1. trigonal La3 N2 S1 (space group #164), neutral S vacancy, 24-atom cell, from the pure elements: r2SCAN defect formation energy 5.1 eV
2. rhombohedral La3 Lu1 O6 (space group #148), neutral antisite La on the Lu sublattice (site 1 of 2), 40-atom cell, from the pure elements: HSE06 defect formation energy 0.5 eV